DFT results

WC gives Ca$_{3}$PbGa$_{4}$O$_{10}$ in #1 an electron band mass of 0.41 mₑ.
DFT (LDA) predicts that SrMg$_{2}$La in #123 has an electronic DOS in a window of about ±0.2 eV centered on the Fermi energy of 0.901 states/eV per atom.
PET-OMat-S (machine-learned potential) gives KLa$_{2}$NbO$_{6}$ in #12 ((010)-plane biaxial strain: -1.5%) a volume of 15.8 A^3/atom.
DFT-r2SCAN predicts that calcium selenogallate in #97 has a formation energy from the elements of -1.14 eV/atom.